DFT results

formula	system	theory	remark	result
gas-phase reaction MeCpH → cyclo[C(CH2)CH2CHCHCH] + H	MeCpH: 1-methylcyclopentadiene	ωB97M-V//PBE0-D3(BJ)	not checked against measurements	enthalpy of reaction at 298 K 342.2 kJ/mol
the gas-phase silylation TiF4 + Si2Cl6 → Ti(SiCl3)F3 + SiCl3F	-	PBE0-D3(BJ)//ωB97X-D3(BJ)	not checked against measurements	ΔH_rxn at 298 K 58.0 kJ/mol
gas-phase reaction TeH(NEt2) → TeH2 + EtN=CHMe	-	r²SCAN-D4//PBE0-D3(BJ)	not checked against measurements	enthalpy of reaction at 298 K 17.3 kJ/mol
gas-phase reaction Te(OtBu)2 + NH3 → Te(NH2)(OtBu) + tBuOH	-	r²SCAN-D4//PBE0-D3(BJ)	not checked against measurements	enthalpy of reaction at 298 K 12.4 kJ/mol